According to DFT-r2SCAN, a neutral S vacancy defect in Nb3VS6 (P6322) (under sulfur-rich conditions) has a ΔE_f of 3.99 eV.

According to r²SCAN+rVV10, a neutral Zn vacancy in AgZn2AlTe4 (I-42m) (Zn-rich) has a ΔE_f of 2.27 eV.

At the DFT-r2SCAN level, a neutral O vacancy defect in Ba2CuO2Cl (R-3m) (under oxygen-rich conditions) shows a ΔE_f of 5.16 eV.

At the DFT-r2SCAN level, a neutral Ni vacancy defect in CaNi3 (R-3m) (Wyckoff position 6c at (0, 0, 0.33), Ni-rich limit) shows a ΔE_f of 1.00 eV.

At the DFT-r2SCAN level, a neutral Dy vacancy defect in double perovskite Sr2DyNbO6 (under dysprosium-rich conditions) shows a ΔE_f of 12.72 eV.

At the r²SCAN+rVV10 level, a neutral Se vacancy in CdZnSe2 (P-4m2) (Se-rich) shows a ΔE_f of 2.98 eV.

At the DFT-r2SCAN level, a neutral C vacancy defect in cubic niobium carbide (under carbon-rich conditions) shows a ΔE_f of 0.23 eV.

According to DFT-r2SCAN, a neutral In vacancy defect in Tb2Au2In (P4/mbm) (under indium-rich conditions) (remark: ends as Au on In's site beside a vacancy of Au) has a ΔE_f of 2.11 eV.

According to DFT-r2SCAN, a neutral Ca vacancy in CaMg3(CO3)4 (R32) (Ca-rich) has a ΔE_f of 10.65 eV.

At the DFT-r2SCAN level, a neutral O vacancy in AgCuAl2O4 (P-6m2) (site 2g at 0 0 0.18, O-rich) shows a ΔE_f of 5.20 eV.

At the r²SCAN+rVV10 level, a neutral S vacancy defect in 2H-tungsten disulfide (P63/mmc) (under sulfur-rich conditions) shows a ΔE_f of 3.25 eV.

At the DFT-r2SCAN level, a neutral La vacancy defect in LaIrGe3 (I4mm) (under lanthanum-rich conditions) shows a ΔE_f of 4.35 eV.

According to DFT-r2SCAN, a neutral Bi vacancy defect in bismuth ruthenate pyrochlore (under bismuth-rich conditions) (remark: Another defect let the crystal relax to a form that is 3 meV per atom lower, so the crystal may be unstable, though in a metal so small a gain may come from the sampling of k-points) has a ΔE_f of 0.96 eV.

According to DFT-r2SCAN, a neutral Ga vacancy defect in Heusler Ir2MnGa (under gallium-rich conditions) has a ΔE_f of 2.80 eV.

According to DFT-r2SCAN, a neutral P vacancy defect in β-hafnium oxide phosphate (under phosphorus-rich conditions) has a ΔE_f of 12.69 eV.

At the r²SCAN+rVV10 level, a neutral O vacancy defect in CuZrF6·4H2O (P21/c) (4e site (0.25, 0.62, 0.43), under O-rich conditions) shows a ΔE_f of 3.69 eV.